DFT results

compound & case & functional & remark & result \\
\hline
hydroxylated anatase TiO2(001), with 4.7 terminal OH per nm² & C atom (in C6H19N2Si, which has no bond to the surface; bonded to 3 H and N; C-N 1.49 Å; one of 3 alike) of reacted SiMe2(NMe2)2 (turned into C6H19N2Si (with H from the slab, with no bond to the surface)), coverage 0.78 per nm² & HSE06 ΔSCF on r2SCAN+rVV10 geometries & its lab check passed, but had no case like this; the real surface's full reconstruction is left out; other products may be lower & C 1s binding energy (referenced to the vacuum level of the adsorbate-free surface, calibrated to one measured line) 292.05 eV \\
α-cristobalite SiO2(101) with 4.9 single silanols per nm² & C atom (in C12H16HfN; bonded to H, 2 C and Hf; one of 8 alike) of the adsorbed product of the step O-Hf(MeCp)2(OMe)* + NH3 → O-Hf(MeCp)2(NH2)* + MeOH (earlier: Hf(MeCp)2Me(OMe) binds at O-H and loses Me as CH4), coverage 0.61 per nm² & HSE06 ΔSCF on r2SCAN+rVV10 geometries & its lab check passed, but had no case like this; the product may have lower forms & C 1s binding energy (referenced to the vacuum level of the adsorbate-free surface, calibrated to one measured line) 290.22 eV \\
clean Ru(0001) surface & C atom (in C3H9Si; bonded to 3 H and Si, and to Ru of the surface; one of 2 alike) of reacted SiHMe3 (split into C3H9Si (on Ru) and H (on Ru)), surface coverage 0.99 nm⁻² & RPBE ΔSCF on r2SCAN+rVV10 geometries & its lab check passed, but had no case like this; other products may be lower & C 1s core-level binding energy relative to E$_F$ (calibrated against one experimental peak) 283.65 eV \\
clean Cu(111) surface & C atom (bonded to 3 H and Si; one of 3 alike) of intact adsorbed SiMe3(NMe2), surface coverage 1.14 nm⁻² & RPBE ΔSCF on r2SCAN+rVV10 geometries & its lab check passed, but had no case like this; the hole is probably overscreened in this small cell & C 1s core-level binding energy relative to E$_F$ (calibrated against one experimental peak) 284.19 eV \\
hydroxylated monoclinic HfO2(-111), with 2.3 terminal OH and 2.3 bridging OH per nm² & C atom (bonded to F and 2 C, and to Hf of the surface) of intact adsorbed hexafluorobutadiene, coverage 0.76 per nm² & HSE06 ΔSCF on r2SCAN+rVV10 geometries & its lab check passed, but had no case like this; a bond of the surface opens & C 1s binding energy (referenced to the vacuum level of the adsorbate-free surface, calibrated to one measured line) 291.03 eV \\
hydroxylated α-Al$_2$O$_3$(0001) (15.3 bridging OH/nm²) & C atom (bonded to 3 H and C; one of 8 alike) of intact adsorbed Hf(OiPr)4, surface coverage 0.73 nm⁻² & HSE06 ΔSCF on r2SCAN+rVV10 geometries & its lab check passed, but had no case like this & C 1s binding energy (referenced to the vacuum level of the adsorbate-free surface, calibrated to one measured line) 289.33 eV \\
adsorbate-free β-Si$_3$N$_4$(0001) & C atom (in C2H5S; bonded to 2 H, C and S) of reacted EtSH (split into C2H5S (on N and Si) and H (on Si)), surface coverage 0.67 nm⁻² & PBEsol ΔSCF on r2SCAN+rVV10 geometries & its lab check passed, but had no case like this; the surface is metastable, as it has a lower form; other products may be lower & C 1s binding energy (referenced to the vacuum level of the adsorbate-free surface, calibrated to one measured line) 290.92 eV \\
clean Mo(110) surface & C atom (in C5H4; bonded to H and 2 C, and to 2 Mo of the surface; one of 2 alike) of the adsorbed product of the step C5H5* → C5H4* + H* (earlier: Cp is adsorbed alone), surface coverage 0.89 nm⁻² & r2SCAN ΔSCF on r2SCAN+rVV10 geometries & its lab check passed, but had no case like this; the product may have lower forms & C 1s core-level binding energy relative to E$_F$ (calibrated against one experimental peak) 284.65 eV \\
bare TiN(100) & C atom (bonded to H and 2 C, and to Ti of the surface; C-C 1.48 Å, C-surface Ti 2.26 Å) of intact adsorbed pyridine, coverage 0.86 per nm² & RPBE ΔSCF on r2SCAN+rVV10 geometries & its lab check passed, but had no case like this & C 1s core-level binding energy relative to E$_F$ (calibrated against one experimental peak) 283.85 eV \\
bare Si(100) in the p(2×2) buckled-dimer reconstruction & C atom (bonded to H and C, and to Si of the surface; one of 2 alike) of intact adsorbed C2H2, surface coverage 0.85 nm⁻² & HSE06 ΔSCF on r2SCAN+rVV10 geometries & less sure, as electrons probably drifted into a level that the hole pulls down & C 1s binding energy (referenced to the vacuum level of the adsorbate-free surface, calibrated to one measured line) 288.83 eV \\
pristine (001) facet of C54-type TiSi$_2$ & C atom (bonded to 3 H and N; one of 2 alike) of intact adsorbed SiMe3(NMe2), surface coverage 0.64 nm⁻² & PBEsol ΔSCF on r2SCAN+rVV10 geometries & its lab check passed, but had no case like this; the thin slab distorts; the surface is metastable, as it has a lower form; a bond of the surface opens & C 1s core-level binding energy relative to E$_F$ (calibrated against one experimental peak) 286.14 eV \\
gaseous 1-isopropylcyclopentadiene (iPrCpH) & C atom (bonded to 3 C), isolated molecule & HSE06 ΔSCF on r2SCAN+rVV10 geometries & - & E$_B$(C 1s) (E$_{vac}$ = 0, calibrated to one experimental line) 289.89 eV; ΔBE(C 1s) vs. gas-phase CH$_4$ (reference C bonded to 4 H) -0.95 eV \\
pristine CoSi$_2$(111) terminated by a complete Si–Co–Si triple layer & C atom (in C4H12NSi; bonded to 3 H and C; one of 2 alike) of reacted SiH3(NEt2) (split into C4H12NSi (on Co and Si) and H (on Co and Si)), surface coverage 0.91 nm⁻² & RPBE ΔSCF on r2SCAN+rVV10 geometries & its lab check passed, but had no case like this; other products may be lower & C 1s core-level binding energy relative to E$_F$ (calibrated against one experimental peak) 284.74 eV \\
clean RuAl(110) slab & C atom (bonded to H, 2 C and Co; one of 6 alike) of intact adsorbed CoCp2, surface coverage 1.00 nm⁻² & PBEsol ΔSCF on r2SCAN+rVV10 geometries & its lab check passed, but had no case like this; partly dissociated, with a bond stretched by over 18%; at best metastable, as a reacted form is lower & C 1s core-level binding energy relative to E$_F$ (calibrated against one experimental peak) 284.49 eV \\
Ir(111) with one fcc-bound O atom per four top-layer Ir atoms (2×2 periodicity) & C atom (in C10H28N5Ta; bonded to 3 H and N; one of 9 alike) of reacted Ta(NMe2)5 (split into C10H28N5Ta (on Ir and O) and 2 × H (on Ir)), surface coverage 0.98 nm⁻² & r2SCAN ΔSCF on r2SCAN+rVV10 geometries & its lab check passed, but had no case like this; other products may be lower & C 1s core-level binding energy relative to E$_F$ (calibrated against one experimental peak) 285.56 eV \\
gaseous 1,2,4-triazole & C atom (bonded to H and 2 N; C-N 1.32 to 1.34 Å), isolated-molecule calculation & r2SCAN ΔSCF on r2SCAN+rVV10 geometries & - & E$_B$(C 1s) (E$_{vac}$ = 0, calibrated to one experimental line) 292.76 eV; ΔBE(C 1s) vs. gas-phase CH$_4$ (reference C bonded to 4 H) 1.92 eV; initial-state contribution to the carbon 1s chemical shift from carbon with 4 bonded hydrogen neighbours in CH$_4$ vapour 2.71 eV; C 1s final-state shift (screening part only) vs. C bonded to 4 H in CH$_4$(g) -0.79 eV \\